Computed values

Crystal	Symmetry	Case	Method	Remark	Result
hexagonal BaSrCaIn6O12	P-6, no. 174	-	DFT (r2SCAN)	-	G-modulus 65 GPa; Young's modulus (Y) 169 GPa
tetragonal zirconium germanate	I41/a, no. 88	-	hybrid DFT (HSE06)	-	computed minimum vertical gap between the valence and conduction bands 5.90 eV
hexagonal Hf2TlC	P63/mmc, no. 194	no spin	DFT (r2SCAN)	-	heat of formation -0.7 eV/atom
Fe6GeSi	P4/mmm	(112) surface	RPBE	relaxed again to a c axis 8% shorter than its try's	ΔE_O (RPBE) -0.639 eV